Computed values

At the r2SCAN level, nickel(III) oxide hydroxide [Pmn2$_1$, #31] shows a volume of 7.2 Å^3/atom. At the r2SCAN level, the nickel manganese chromium selenide NiMn$_2$Cr$_2$Se$_6$ [P-31c, #163] shows a volume of 19.6 Å^3/atom.